With r2SCAN meta-GGA, we obtain for HfFeIrIn (space group F-43m, #216) a volume of 15.9 Å^3/atom.
Calculations on Cs2KRhCl6 (space group Fm-3m, #225) with WC (remark: doubtful: it includes the strain energy of another functional's geometry) yield a formation enthalpy of -1.53 eV per atom.
With PBEsol+SOC, we obtain for Mn2Sn (space group I4/mmm) a mean density of states in a window of roughly ±0.2 eV centred on EF of 1.104 states/eV per atom, a largest local magnetic moment (spin contribution) of 2.091 μB and a magnitude of the largest atomic orbital magnetic moment of 0.004 μB.
With evGW@r2SCAN, we obtain for Ti3GeO8 (space group Pmmm, #47) (with the lattice vectors of Sn3GeO8) a calculated energy band gap of 2.84 eV.